## FeCuAl (P4/nmm)
r2SCAN meta-GGA results
magnetization M: 0.8 Bohr magnetons per atom

## Ag3NiSb3S8 (R-3m)
r2SCAN meta-GGA results
magnetization M: 0.0 Bohr magnetons per atom

## Ag2ZnF8 (P21/c)
r2SCAN meta-GGA results
magnetization M: 0.0 Bohr magnetons per atom

## Fe2RhO (P3m1)
r2SCAN meta-GGA results
magnetization M: 0.0 Bohr magnetons per atom

## BeFeGe2O6 (C2/c)
r2SCAN+U results
magnetization M: 0.0 Bohr magnetons per atom

## Rb2CrCl5 (P4/mmm)
r2SCAN+U+rVV10 results
magnetization M: 0.0 Bohr magnetons per atom

## Cs2NiVS4 (C2/c)
r2SCAN+rVV10 results
magnetization M: 0.0 Bohr magnetons per atom

## Pb2CuNpS5 (Cmc21)
r2SCAN meta-GGA results
magnetization M: 0.2 Bohr magnetons per atom

## Yb5Co4Si14 (P21/c)
r2SCAN meta-GGA results
magnetization M: 0.0 Bohr magnetons per atom

## Mn2Ir5ZnB2 (P4/mbm)
r2SCAN meta-GGA results
magnetization M: 0.0 Bohr magnetons per atom

## ordered ScHf0.75Zr0.25 (C2/m)
r2SCAN meta-GGA results
magnetization M: 0.1 Bohr magnetons per atom

## AgCuF4 (C2/c)
r2SCAN+U results
magnetization M: 0.0 Bohr magnetons per atom